First-principles data

Compound  Symmetry  Functional  Formation energy [eV per atom]
dicobalt nitride (Co2N)  Pnnm  PET-OMat-S (machine-learned potential)  0.02
Ta2CrTiMn2  C2/m  PET-OMat-S (machine-learned potential)  -0.19
Mg2ScWS3O3  P1  r²SCAN+D3(BJ)-ATM  -2.04
Cu2 Nb1 Ti1  P4/mmm  PET-OMAD-S (machine-learned potential)  0.00